| Formula | Symmetry | Functional | Result |
|---|---|---|---|
| TaNiP (tantalum nickel phosphide) | P-62m, #189 | PBE | V/N 13 Å³ per atom |
| Lu2CuTiO6 | Pmc21 | r2SCAN+U | V/N 12 Å³ per atom |
| Nowotny–Juza LiCdAs | - | r2SCAN | bulk modulus 52 GPa |
| KNiF4 | Cmcm | r2SCAN+U | V/N 14 Å³ per atom |
| SbBr2F | Pnma, #62 | r2SCAN+D4 | net magnetic moment μ 0.0 μB/atom |
| K2Al2Ti3O10 (potassium aluminum titanium oxide) | C2/m, #12 | HSE06 | calculated E_gap 3.4 eV |
| B2O2NH | Cc, #9 | HSE06 | calculated minimum vertical gap between the valence and conduction bands 9.77 eV; density ρ 2.99 g/cm³; decomposition energy (negative if stable) 58 meV per atom |
| YOs2Si2 (yttrium osmium silicide) | I4/mmm, #139 | r2SCAN | net magnetic moment μ 0.0 μB/atom |